Calculated properties

crystal	symmetry	system	method	remark	result
Be₄AlSi₂C₄N	P3m1	H interstitial defect (Hᵢ)	r2SCAN, against HSE06's band edges	-	donor transition level below the conduction band minimum 1.08 eV; acceptor level above the VBM 1.05 eV; deepest defect level measured from the nearest band edge 1.05 eV; formation energy of H_i⁺ at the VBM 1.16 eV
GeRu3Te2	P63/mmc	-	r2SCAN meta-GGA	the magnetic order is undecided	magnetic moment per atom 0.0 μ_B/atom